With DFT (PBEsol), we obtain for RuCu$_{3}$Al$_{6}$ (P3m1) (+1.2% shear strain between [1-100] and [0001]) a mean density of states in a window of roughly ±0.2 eV centred on E$_{F}$ of 0.205 states/eV per atom, a strain energy of 0.498 meV atom⁻¹ and a τ$_{shear}$ of 0.896 GPa.

With OFR2, we obtain for TiRhPdGa (F-43m) (on the lattice of MnRhPdGa) a mean density of states in a window of roughly ±0.2 eV centred on E$_{F}$ of 0.796 states/eV per atom and an average electron speed at the Fermi level of 2.863 10⁵ m/s.

With DFT-LDA, we obtain for V2Os (P-3m1) a mean density of states in a window of roughly ±0.2 eV centred on E$_{F}$ of 0.649 states/eV per atom and an average electron speed at the Fermi level of 4.854 10⁵ m/s.

Calculations on Fe$_{4}$CoAl$_{2}$ (R-3m) with DFT-LDA yield a mean density of states in a window of roughly ±0.2 eV centred on E$_{F}$ of 0.803 states/eV per atom, a spin polarization near E$_{F}$ of 42.96 % and a max. atomic spin moment m$_{s}$ of 1.992 μ_B.

With LAK, we obtain for Ru$_{2}$FeNiAl$_{4}$ (P4mm) a mean density of states in a window of roughly ±0.2 eV centred on E$_{F}$ of 0.450 states/eV per atom, a spin polarization near E$_{F}$ of -24.61 % and a max. atomic spin moment m$_{s}$ of 2.378 μ_B.

With WC, we obtain for TaPd (P4/nmm) (-2% uniaxial strain along [100]) a mean density of states in a window of roughly ±0.2 eV centred on E$_{F}$ of 0.575 states/eV per atom and an average electron speed at the Fermi level of 4.346 10⁵ m/s.

Calculations on Pd2CuIn (P4/mmm) with vdW-DF-C09 yield a mean density of states in a window of roughly ±0.2 eV centred on E$_{F}$ of 0.211 states/eV per atom and an average electron speed at the Fermi level of 5.950 10⁵ m/s.

Calculations on CaLa$_{2}$Zn$_{6}$ (P6/mmm) (+1.5% uniaxial strain along [0001]) with DFT (PBEsol) yield a mean density of states in a window of roughly ±0.2 eV centred on E$_{F}$ of 0.812 states/eV per atom.